Computed values

## tetragonal Mo₂IrCo (P4/mmm), (110) slab, 5.7 Å thin film
PET-OMat-S (machine-learned potential) results
E_surf: 2.90 J m-2

## cubic NiCuAl₂ (Fm3̄m), (110) slab, 4.1 Å thin film
PET-OMat-S (machine-learned potential) results
E_surf: 1.27 J m-2

## Zr5Ru (P4/mmm), (110) surface, 9.2 Å film
r²SCAN+D3(BJ) results
E_surf: 1.93 J m-2

## monoclinic lutetium vanadate (LuVO₄) (P2/c), (001) slab, 7.6 Å thin film
r²SCAN-L results
remark: doubtful: it includes the strain energy of another functional's geometry
E_surf: 0.59 J m-2

## tetragonal LaIrGa₃ (I4mm), (100) slab, 8.6 Å thin film
SCAN+rVV10 results
remark: doubtful: it includes the strain energy of another functional's geometry
E_surf: 1.41 J m-2

## MgLa2NbO6 (R-3), (11-20) surface, 11.4 Å film
r²SCAN+rVV10 results
remark: doubtful: it includes the strain energy of another functional's geometry
E_surf: 1.17 J m-2

## orthorhombic ScPtGa (Pnma), (010) slab, 8.7 Å thin film
HSE06 results
remark: doubtful: it includes the strain energy of another functional's geometry
E_surf: 1.67 J m-2

## B1 cerium monoantimonide, (001) slab, 6.3 Å thin film
PBEsol+SOC results
E_surf: 0.68 J m-2

## monoclinic Sc₆SiTe₅ (C2/m), (010) slab, 6.1 Å thin film
SevenNet-0 (machine-learned potential) results
E_surf: 0.66 J m-2

## orthorhombic AgCu₃ (Imma), (001) slab, 22.1 Å thin film
PBEsol results
E_surf: 1.23 J m-2

## tetragonal SrSnS₂F (P4/nmm), (100) slab, 5.8 Å thin film
PET-MAD-S 1.6 (machine-learned potential) results
E_surf: 0.62 J m-2

## tetragonal TaZn₈ (I4/mmm), (100) slab, 8.2 Å thin film
PET-OMat-S (machine-learned potential) results
E_surf: 0.78 J m-2

## Hf2ZrNbN4 (I-4m2), (100) surface, 11.2 Å film
r2SCAN results
E_surf: 1.52 J m-2

## monoclinic TiTa₂Se₄ (C2/m), (110) slab, 13.1 Å thin film
r2SCAN results
E_surf: 0.88 J m-2

## orthorhombic Au₂SnBi (Pmmn), (100) slab, 6.6 Å thin film
r2SCAN results
E_surf: 0.63 J m-2

## BaFeRhAs2 (I-4m2), (100) surface, 7.9 Å film
HSE12 results
remark: doubtful: it includes the strain energy of another functional's geometry
E_surf: -0.23 J m-2

## orthorhombic In₆AsSb₅ (Amm2), (110) slab, 8.4 Å thin film
HSE06 results
remark: doubtful: it includes the strain energy of another functional's geometry
E_surf: 0.32 J m-2

## VSn (I4/mmm), (101) surface, 12.4 Å film
PET-OMat-S (machine-learned potential) results
E_surf: 1.32 J m-2

## orthorhombic LaPdSn (Pnma), (001) slab, 7.9 Å thin film
r²SCAN+SOC results
remark: doubtful: it includes the strain energy of another functional's geometry
E_surf: 1.24 J m-2

## trigonal CaMg₂S₃ (P3̄m1), (112̄0) slab, 9.4 Å thin film
PBEsol+D3 results
remark: doubtful: it includes the strain energy of another functional's geometry
E_surf: 1.27 J m-2

## V4Mo5 (I4/mmm), (110) surface, 12.9 Å film
vdW-DF-cx results
remark: doubtful: it includes the strain energy of another functional's geometry
E_surf: 3.22 J m-2

## monoclinic BeZnS₂ (Cm), (112̄0) slab, 3.6 Å thin film
WC results
remark: doubtful: it includes the strain energy of another functional's geometry
E_surf: 0.57 J m-2

## tetragonal HfZr₃VN₅ (I4mm), (110) slab, 4.5 Å thin film
PBEsol results
remark: not the ground state
E_surf: 1.54 J m-2

## tetragonal TaRh₂ (I4₁/amd), (001) slab, 17.9 Å thin film
PET-OMat-S (machine-learned potential) results
E_surf: 2.64 J m-2